Compound, Space group, Case, Method, Remark, Result
C, Fmmm, "substitutional oxygen, 1 in 48", HSE06, "doubtful: the moment doesn't fit the electron count, so bands are partly filled on this k-mesh", calculated occupied-unoccupied gap 0.000 eV; net spin magnetization integrated over the cell 0.500 μ_B; highest spin magnetic moment among all atomic sites 0.067 μ_B
ordered Al0.5In1.5O3, R3, -, PBE, -, average volume per atom 12.0 Å^3/atom